Calculated properties

When La6RhSe5 in C2/m is calculated with r2SCAN+rVV10, the plasma energy is 1.85 eV, the square root of the mean-square Fermi velocity is 2.36 ×10⁵ m/s, the resistivity–mean free path product (ρλ) is 36.1 ×10⁻¹⁶ Ω m², the lowest Drude plasma frequency is 1.74 eV, the largest principal value of ωp is 1.92 eV and the figure of merit ρλ along the optimal transport axis is 34.3 ×10⁻¹⁶ Ω m².